At the r2SCAN+SOC level, Nb₄AlC₃ MAX phase shows an electronic density of states near the Fermi level (within about 0.4 eV) of 0.312 states/eV per atom.
According to DFT (PBEsol), RuP (space group C2/m) has an electronic density of states near the Fermi level (within about 0.4 eV) of 0.482 states/eV per atom, a polycrystalline shear modulus in the Voigt-Reuss-Hill approximation of 43.52 GPa, an E_Hill of 122.7 GPa, a VRH Poisson's ratio of 0.409, an isotropic aggregate V_P of 5.873 km/s and a transverse elastic wave velocity in the polycrystal of 2.304 km/s.
According to HSE06 hybrid DFT, B6C (space group R-3m) (remark: doubtful: the average over energy may be far from the value at the Fermi level itself, and can even change the other way) has an electronic density of states near the Fermi level (within about 0.4 eV) of 0.060 states/eV per atom.
According to rVV10, boron replacing carbon in CaC₆ (space group P6₃/mmc) (8.33% B) has an electronic density of states near the Fermi level (within about 0.4 eV) of 0.208 states/eV per atom.
According to HSE06 hybrid DFT, Y₆As₅S (space group C2/m) has an electronic density of states near the Fermi level (within about 0.4 eV) of 0.148 states/eV per atom.
At the r2SCAN+D3(BJ) level, a neutral missing magnesium atom (next to 8 Mg, 2 Sc and 2 Zr) in Mg₃ScZr₂ (space group C2/m) (36-atom cell) shows an electronic density of states near the Fermi level (within about 0.4 eV) of 0.882 states/eV per atom.
According to TASK, a neutral missing rhodium atom (next to 10 Rh and 2 Ru) in RuRh₇ (space group Fm-3m) (32-atom cell) has an electronic density of states near the Fermi level (within about 0.4 eV) of 1.278 states/eV per atom.
According to mBEEF, thallium replacing tin (next to 1 Ge, 1 Si and 2 Sn) in SnGe₂Si₄ (space group P1) (1 in 4) has an electronic density of states near the Fermi level (within about 0.4 eV) of 0.041 states/eV per atom.
According to BLYP, Ti₃Nb₃C₂N₄ (space group Pm) has an electronic density of states near the Fermi level (within about 0.4 eV) of 0.401 states/eV per atom.
According to HSE06 hybrid DFT, a neutral iridium-on-copper antisite in Ir₃Cu (space group P4/mmm) (32-atom cell) has an electronic density of states near the Fermi level (within about 0.4 eV) of 0.654 states/eV per atom.
At the HISS level, a neutral missing nickel atom in Ni₄CuIn (space group F-43m) (24-atom cell) shows an electronic density of states near the Fermi level (within about 0.4 eV) of 0.302 states/eV per atom, a spin polarisation of the electronic states near the Fermi level of -11.21 %, a net spin magnetization integrated over the cell of 10.03 Bohr magnetons and a largest on-site spin moment of 0.992 Bohr magnetons.
At the DFT (PBEsol) level, a neutral magnesium-on-aluminum antisite in MgAu₈Al₂ (space group P-1) (33-atom cell) shows an electronic density of states near the Fermi level (within about 0.4 eV) of 0.248 states/eV per atom.